First-principles data

- NbMoCo6 (P-6m2, hexagonal): PBEsol volume per atom 11.3 Å³/atom
- ordered MnSi0.25Ge0.75 (R3, rhombohedral), -3% (11-20) biaxial strain: PBE (remark: doubtful: the run may have ended in a false, metastable or unconverged electronic or spin state) volume per atom 12.3 Å³/atom